Computed values

ωB97M-V//ωB97X-D3(BJ) run on pre-reaction complex of the gas-phase protolysis RhCl(PF3)2 + HI → RhI(PF3)2 + HCl, 2S+1 = 1 (remark: not checked against measurements) finished: ΔH(298 K) relative to separated reactants = -79.6 kJ/mol
r2SCAN-D4//ωB97X-D3(BJ) run on the product complex of the gas-phase ligand exchange Al(CH3)2Cl + Al(C2H5)3 → Al(C2H5)(CH3)Cl + Al(C2H5)2(CH3), singlet (remark: not checked against measurements) finished: ΔH(298 K) relative to separated reactants = -109.3 kJ/mol
PW6B95-D3(BJ)//ωB97X-D3(BJ) run on product complex of the gas-phase protolysis Rh(EtCp)(CO)2 + HI → RhI(CO)2 + EtCpH, singlet; EtCpH: 1-ethylcyclopentadiene (remark: not checked against measurements) finished: ΔH(298 K) relative to separated reactants = -49.8 kJ/mol
PBE0-D3(BJ)//ωB97X-D3(BJ) run on reactant complex of the gas-phase reaction Ru(C2H5)Cp(CO)2 + cyclo[OSiH2OSiH2OSiH2OSiH2] → Ru(OSiH2OSiH2OSiH2OSiH2CH2CH3)Cp(CO)2, singlet; second reactant: a molecular model of a siloxane ring of four Si; surface modeled: silica (remark: not checked against measurements) finished: ΔH(298 K) relative to separated reactants = -26.3 kJ/mol
r2SCAN-D4//ωB97X-D3(BJ) run on product complex (PC) for the ligand exchange RhCl3(g) + AlI3(g) → RhCl2I(g) + AlClI2(g), 2S+1 = 1 (remark: not checked against measurements; a ground state's spin is unsure) finished: ΔH(298 K) relative to separated reactants = -262.0 kJ/mol
ωB97M-V//ωB97X-D3(BJ) run on the reactant complex of the gas-phase oxidative addition Ir(Me-amd)(CO) + HCl → IrH(Me-amd)Cl(CO), singlet; Me-amd: N,N'-dimethylacetamidinate (remark: not checked against measurements) finished: ΔH(298 K) relative to separated reactants = -83.7 kJ/mol
PBE0-D3(BJ)//ωB97X-D3(BJ) run on reactant adduct of the vapor-phase abstraction step ZrF4 + H → ZrF3 + HF, total electron spin 1/2 (remark: not checked against measurements) finished: ΔH(298 K) relative to separated reactants = 0.6 kJ/mol
PBE0-D3(BJ)//ωB97X-D3(BJ) run on exit-channel complex of the gas-phase SiCl3(CH2CH2CH3) + Si(NH2)3 → SiCl2(CH2CH2CH3) + SiCl(NH2)3 reaction, doublet; second reactant: a molecular model of a K centre, which is a threefold Si with an unpaired electron; surface modeled: silicon nitride (remark: not checked against measurements) finished: ΔH(298 K) relative to separated reactants = -58.5 kJ/mol
PW6B95-D3(BJ)//ωB97X-D3(BJ) run on pre-reaction adduct of NH3 with the OSiH2OSiH2 ring en route to NH2SiH2OSiH2OH in the gas phase, singlet; second reactant: a molecular model of a siloxane ring of two Si; surface modeled: silica (remark: not checked against measurements) finished: ΔH(298 K) relative to separated reactants = -40.1 kJ/mol
PBE0-D3(BJ)//ωB97X-D3(BJ) run on product complex of the gas-phase ligand exchange Al(CH3CH(CH3)O)(CH3)2 + AlCl3 → Al(CH3CH(CH3)O)(CH3)Cl + Al(CH3)Cl2, 2S+1 = 1 (remark: not checked against measurements) finished: ΔH(298 K) relative to separated reactants = -241.7 kJ/mol
r2SCAN-D4//ωB97X-D3(BJ) run on reactant complex of the gas-phase reaction Ru(C6H6)(chd) + Si(O)(OSiH3)3 → Ru(cyclo[CH2CHCHCHCHCH])(C6H6) + Si(OH)(OSiH3)3, doublet; second reactant: a molecular model of a non-bridging oxygen, which is an Si-O radical; surface modeled: silica; chd: 1,3-cyclohexadiene (remark: not checked against measurements) finished: ΔH(298 K) relative to separated reactants = -205.6 kJ/mol
r2SCAN-D4//ωB97X-D3(BJ) run on Ru(CO)3···N2H4 precursor complex on the gas-phase oxidative-addition pathway to Ru(NH2)2(CO)3, 2S+1 = 1 (remark: not checked against measurements) finished: ΔH(298 K) relative to separated reactants = -154.9 kJ/mol